First-principles data

With HSE06, we obtain for aluminum molybdenum oxide (AlMoO3) (space group No. 11) a Λ at κ_cum/κL = 0.5 (HSE06 phonon BTE, 300 K) of 50.4 nm and a fractional four-phonon scattering rate Γ4/Γ_tot of heat-carrying phonons at 300 K from the HSE06 Boltzmann transport equation (BTE) of 2.8 %.
Calculations on MgCdZn2S4 (space group I-42m) (temperature: 500) with r2SCAN yield a max. principal κL (500 K, BTE, r2SCAN) of 6.21 W m⁻¹ K⁻¹, a Tr(κL)/3 of the isotopically pure material at 500 K (BTE, r2SCAN functional) of 6.10 W m⁻¹ K⁻¹, a r2SCAN BTE 4ph share of heat-carrying phonon scattering at T = 500 K of 19.9 %, a phonon MFP at 50% of cumulative κL at 500 K from the Boltzmann transport equation with r2SCAN of 111.3 nm, a r2SCAN phonon thermal conductivity in the a direction at 500 K from Boltzmann transport theory of 6.21 W m⁻¹ K⁻¹ and a lattice thermal conductivity along the b axis at 500 K (BTE, r2SCAN) of 6.21 W m⁻¹ K⁻¹.
With Boltzmann equation in r2SCAN, we obtain for gold indium sulfide (AuInS2) (space group No. 194) a fraction of the phonon thermal conductivity carried by interband tunneling at 300 K (r2SCAN BTE) of 1.40 %, a lattice thermal conductivity anisotropy ratio κ_max/κ_min at 300 K (BTE, r2SCAN) of 2.34, a lowest principal lattice thermal conductivity at 300 K from the phonon Boltzmann equation with r2SCAN force constants of 5.58 W m⁻¹ K⁻¹, a mean relative phonon linewidth at 300 K (BTE, r2SCAN) of 1.72 % and an average lattice thermal conductivity at 300 K (r2SCAN) of 8.08 W m⁻¹ K⁻¹.
Calculations on ordered CdSe0.8S0.2(11-20) surface (space group No. 156) with r2SCAN+rVV10 yield an E_vac − E_VBM of 6.08 eV.
Calculations on rock-salt SrO (space group Fm-3m) with Boltzmann equation in r2SCAN yield a fraction of the phonon thermal conductivity carried by interband tunneling at 300 K (r2SCAN BTE) of 0.83 %, a lattice thermal conductivity anisotropy ratio κ_max/κ_min at 300 K (BTE, r2SCAN) of 1.00, a lowest principal lattice thermal conductivity at 300 K from the phonon Boltzmann equation with r2SCAN force constants of 13.44 W m⁻¹ K⁻¹, a mean relative phonon linewidth at 300 K (BTE, r2SCAN) of 2.86 % and an average lattice thermal conductivity at 300 K (r2SCAN) of 13.4 W m⁻¹ K⁻¹. As measured, it has a thermal conductivity of 11 W/(m K) (rocksalt, 270 K).
Calculations on zirconium palladium carbide (Zr3PdC) (space group No. 63) (temperature: 300) with Boltzmann equation in PET-MAD, on a structure that the potential relaxed and DFT didn't yield a mean frequency-normalised phonon linewidth at 300 K from MLIP-based Boltzmann transport of 0.83 %, an off-diagonal share of the lattice thermal conductivity at 300 K in an MLIP-based BTE calculation of 1.85 %, a τ_4ph⁻¹/τ_tot⁻¹ for heat-carrying phonons at T = 300 K (machine-learned potential, Boltzmann equation) of 5.6 % and a Λ at κ_cum/κL = 0.5 (MLP-based phonon BTE, 300 K) of 22.7 nm.
With r2SCAN, we obtain for scandium cobalt germanide (Sc3Co2Ge3) (space group No. 63) a bulk modulus of 115 GPa.
Calculations on scandium iron boride (ScFe2B2) (space group No. 65) with r2SCAN yield a volumetric mass density of 5.63 g cm⁻³, an E_hull (compound itself excluded from the hull) of 261 meV per atom, a cohesion energy of 5.43 eV per atom and a DOS at EF of 0.44 per eV per atom.
Calculations on yttrium chromium oxide (Y2CrO6) (space group No. 121) with r2SCAN yield an enthalpy of formation of -3.00 eV per atom.
With HSE06+D3, we obtain for Cu2BeSiTe4 (space group No. 82) an enthalpy of formation of -0.22 eV per atom.
Calculations on ordered In0.75Al0.25N (space group No. 31) with r2SCAN yield a modulus of rigidity (G) of 71 GPa and a Young's modulus of 185 GPa.
With full matrix elements in PBEsol, on HSE06's bands, we obtain for β-InSe a μh from full matrix elements of 120 cm² V⁻¹ s⁻¹.